Computed values

According to r2SCAN+rVV10, ZrSeS on PtSeTe (remark: unreliable, as it has next to no gap) has an interlayer binding energy per unit area of 14.29 meV/Å², an interlayer spacing of 3.512 Å and an interface dipole energy of 0.251 eV.

At the DFT (r2SCAN) level, the TiNi2Ga/6H-SiC(0001) metal-semiconductor junction shows a γ_int of 1.86 J m⁻².